Simulation summary

CuIn₅Se₄S₄ (P4̄2m, no. 111), (0 0 1) facet by r2SCAN (remark: may be polar) -> specific surface energy 0.34 J/m^2
ErMgAu (P6̄2m, no. 189), (112̄0) facet by r2SCAN -> specific surface energy 1.13 J/m^2
AuSn₈W₇O₃₂ (P1, no. 1), (1 0 0) facet by r2SCAN (remark: may be polar) -> specific surface energy 0.36 J/m^2
ZrRh₃₆Sn₂₃ (R3, no. 146), (0001) facet by r2SCAN -> specific surface energy 1.23 J/m^2